crystal	space group	method	vibrational free energy (50 K) [meV/atom]	vibrational free energy (100 K) [meV/atom]	vibrational free energy (200 K) [meV/atom]	vibrational free energy (298 K) [meV/atom]	vibrational free energy (600 K) [meV/atom]	vibrational free energy (1000 K) [meV/atom]
BaSrAgBi intermetallic	F$\bar{4}$3m, #216	r²SCAN+rVV10	10	-1	-39	-89	-288	-613
sodalite-type Na$_4$Ga$_3$Ge$_3$O$_{12}$(BH$_4$)	-	r2SCAN	95	93	83	67	-15	-176
strontium technetium oxide Sr$_2$TcO$_4$	I4/mmm, #139	r2SCAN	55	53	41	21	-80	-270
iridium germanide IrGe	Pnma, #62	r2SCAN	28	24	3	-29	-170	-417
Fe15Ir	Pm-3m	r2SCAN	40	38	25	2	-110	-318
Ba$_2$ZnSbO$_6$	R$\bar{3}$m, #166	r2SCAN	51	49	35	12	-96	-297
AgInSbSe4	Imma	r²SCAN+rVV10	20	13	-15	-54	-219	-498
tantalum rhodium antimonide Ta$_4$Rh$_5$Sb$_5$	I$\bar{4}$, #82	r2SCAN	30	26	8	-22	-156	-394
silver iron aluminum oxide Ag$_2$FeAlO$_4$	P$\bar{3}$m1, #164	r²SCAN+U	64	62	52	35	-55	-229
In$_2$Te$_5$(I)	Cc, #9	r²SCAN+rVV10	16	7	-25	-70	-250	-549
indium aluminum oxide InAlO$_3$	R$\bar{3}$, #148	r2SCAN	75	74	68	55	-19	-171
iron titanium fluoride FeTiF$_6$	P$\bar{1}$, #2	r²SCAN+U	53	51	38	17	-87	-281
Mg2MnHfO6	R3	r²SCAN+U	73	72	66	53	-22	-175
GaAl3Sb4	P-43m	r²SCAN+rVV10	34	29	10	-20	-154	-391
indium aluminum sulfide InAl$_4$S$_7$	Pmn2$_1$, #31	r2SCAN	48	45	31	8	-103	-307
AgBSe$_2$	I$\bar{4}$2d, #122	r2SCAN	42	37	17	-12	-142	-373
nickel scandium fluoride NiScF$_6$	R$\bar{3}$, #148	r²SCAN+U	54	52	41	22	-76	-263
layered perovskite La$_2$Ti$_2$O$_7$	P2$_1$, #4	r2SCAN	63	61	51	34	-56	-231
bismuth ruthenium oxide BiRuO$_4$	Pc, #7	r2SCAN	59	57	46	26	-70	-254
double perovskite Nd$_2$CoMnO$_6$	-	r²SCAN+U	62	60	51	34	-55	-228
tetragonal zircon BiVO$_4$	-	r2SCAN	63	60	47	25	-77	-268
strontium yttrium rhodium oxide Sr$_3$YRhO$_6$	R$\bar{3}$c, #167	r2SCAN	54	52	42	22	-75	-262
K$_3$B$_6$O$_{10}$Cl	R3m, #160	r2SCAN	108	107	98	84	14	-128
Na$_3$MoO$_4$Cl	P4/nmm, #129	r2SCAN	55	52	38	15	-94	-294